formula	symmetry	case	measured	method	remark	result
InGa3O6	Cm	-	-	PBE	-	electron effective mass m* 0.22 mₑ
tetragonal PbGeC2	P-4m2	uniaxial strain ε = +2% along [110]	-	r²SCAN	-	strain energy 3.194 meV per atom; applied uniaxial stress (σ > 0 for tension) 3.523 GPa
monoclinic ordered Zr0.25Ti0.75O2	P2/m	ε_biax = -3% in the (100) plane	-	PBEsol	doubtful	electron effective mass m* 0.86 mₑ
Ge2ZrSiN4	I-4	-	-	PET-OMAD-S (machine-learned potential)	-	volume per atom 13.9 Å³/atom
monoclinic NbTi3O8	C2/m	-	-	LAK	doubtful	DOS near EF (about ±0.4 eV) 0.350 states/eV per atom
trigonal InGaPBi	P3m1	-	-	RPBE	doubtful	DOS near EF (about ±0.2 eV) 0.278 states/eV per atom
trigonal ordered Mg0.5Zn0.5O	P3m1	ε_biax = +0.5% in the (0001) plane	-	PW91	-	directionally averaged hole effective mass (harmonic mean) 0.864 mₑ; strain energy 0.420 meV per atom; mean in-plane stress σ∥ (positive = tensile) 1.008 GPa
trigonal ordered HfS1.5Se0.5	P3m1	-	-	optB88-vdW	-	directionally averaged hole effective mass (harmonic mean) 0.299 mₑ
rhombohedral Fe4PtNi2	R-3m	-	-	SCAN	doubtful: it includes the strain energy of another functional's geometry	formation energy per atom -0.14 eV/atom
orthorhombic ordered Ga0.125Al0.875N	Pmm2	uniaxial strain ε = +1% along [001]	-	PBEsol	-	unit-cell parameter a 3.096 Å; b lattice parameter 6.191 Å; length of lattice vector c 8.867 Å; mass per unit volume 3.621 g/cc; mean nearest-neighbour (NN) spacing 1.898 Å; distance from gallium to the closest atom in its first coordination shell 1.939 Å
Ta3Si5	Pmmm	-	-	PBEsol	-	calculated band gap 0.00 eV
orthorhombic ordered PbHf0.5Ti0.5O3	Pmm2	uniaxial strain ε = +2% along [010]	-	SevenNet-l3i5 (machine-learned potential)	-	strain energy 2.955 meV per atom; applied uniaxial stress (σ > 0 for tension) 3.426 GPa
rhombohedral ordered In0.8Al0.2P0.6As0.4	R3m	-2.4% biaxial strain in (0001), no Poisson relaxation	-	MACE-MPA-0 (machine-learned potential)	-	strain energy 15.68 meV per atom; mean in-plane stress σ∥ (positive = tensile) -4.153 GPa
rhombohedral ordered AlP0.5As0.5	R3m	at 1 GPa	-	PBE	-	volume per atom 21.9 Å³/atom
Fe2RuPd	P4/mmm	on the lattice of Fe2CoPd	-	PBE	-	net magnetization 1.25 μB/atom
orthorhombic Si2GeO6	C222	uniaxial strain ε = -2% along [100]	-	PBEsol	-	electron effective mass m* 0.54 mₑ
MgTa2O6	P42/mnm	+1.6% uniaxial strain along [001]	-	PBE	doubtful	directionally averaged hole effective mass (harmonic mean) 1.822 mₑ
hexagonal AlBAs2	P-6m2	-	-	vdW-DF-C09	-	volume per atom 22.9 Å³/atom
orthorhombic LiAgCl2	Pmn21	-	-	PBEsol	-	B0 27 GPa
rhombohedral ordered Si0.5Ge0.5	R-3m	uniaxial strain ε = +2% along [11-20]	-	PET-MAD-S 1.6 (machine-learned potential)	-	strain energy 3.166 meV per atom; applied uniaxial stress (σ > 0 for tension) 2.357 GPa
Sc3Al2N5	I4/mmm	-	-	PET-OMAD-S (machine-learned potential)	without LO-TO splitting	highest-frequency Γ mode without LO–TO splitting 778 cm-1
IrCuAl6	P-6m2	at 6 GPa	-	PBE	-	DOS near EF (about ±0.2 eV) 0.320 states/eV per atom
rhombohedral ordered In0.75Al0.25P0.5Sb0.5	R3m	uniaxial strain ε = +1% along [11-20]	-	PBEsol	-	calculated band gap 0.00 eV
rutile (TiO2)	-	-	smallest direct gap = 3.2 eV (rutile)	BLYP	-	calculated minimum direct band gap 1.755 eV
ordered W0.5Mo0.5SSe	-	sheet	-	r²SCAN	-	CBM depth below vacuum 4.09 eV
hexagonal Mn2CoNiGe2	P-6m2	-	-	MACE-MPA-0 (machine-learned potential)	-	volume per atom 12.8 Å³/atom
tetragonal LaSnPd2	P4/mmm	-	-	PBE	-	single-crystal elastic constant C33 98.30 GPa; single-crystal elastic constant C44 10.20 GPa; Poisson's ratio (Hill) 0.403; speed of sound (longitudinal, polycrystalline) 3.485 km s⁻¹; transverse elastic wave velocity in the polycrystal 1.402 km s⁻¹; elastic-constant Debye temperature TD 169.1 K
rhombohedral BiSbSTe2	R3m	-	-	PBE+D3(BJ)	without LO-TO splitting	highest-frequency Γ mode without LO–TO splitting 203 cm-1
orthorhombic TiRuNi2Si8	Cmmm	at 16 GPa	-	PBEsol	-	calculated band gap 0.00 eV
trigonal W2SnS6	P3m1	[1-100]–[11-20] shear strain: +2.25%	-	PBE+D3(BJ)	-	mean nearest-neighbour (NN) spacing 2.456 Å; distance from sulfur to the closest atom in its first coordination shell 2.428 Å; longest S–X distance (X = first-shell neighbor) 2.536 Å
tetragonal ordered Zr0.5Hf0.5O2	P4/mmm	-	-	r²SCAN	-	calculated band gap 3.94 eV
trigonal Mg3SeTe2	P3m1	-	-	MS2	-	directionally averaged hole effective mass (harmonic mean) 0.521 mₑ